First-principles data

CdZn₂BiSb (P3̄m1, no. 164), -0.5% equibiaxial strain in (0001) / PET-OMAD-S (machine-learned potential) / energy relative to the unstrained cell 0.285 meV/atom / mean in-plane stress, positive in tension -0.377 GPa